PdNiGeSi (Pmn21), (100) surface, 6.7 Å film
functional: DFT-PBE
surface energy γ: 1.25 J m-2

ZnTe (zinc telluride) (No. 216), (110) slab, 6.6 Å slab
functional: DFT-PBE
surface energy γ: 0.26 J m-2
lab value: surface energy 0.56 J/m² ((110) face, fracture energy, fracture experiments)

InCd3 (No. 166), (10-10) slab, 4.8 Å slab
functional: DFT-PBEsol
surface energy γ: 0.70 J m-2

TiGeO4 (No. 65), (010) slab, 13.0 Å slab
functional: DFT-PBE
surface energy γ: 0.74 J m-2

WNb (No. 65), (010) slab, 11.3 Å slab
functional: r2SCAN+SOC
surface energy γ: 2.82 J m-2

HfO2 (P42/nmc), (100) surface, 7.1 Å film
functional: DFT-PBEsol
surface energy γ: 1.20 J m-2

Pd2RhIr (No. 12), (010) slab, 4.1 Å slab
functional: DFT-PBEsol
surface energy γ: 2.51 J m-2

hcp cesium, (0001) slab, 8.8 Å slab
functional: DFT-PBE
surface energy γ: 0.06 J m-2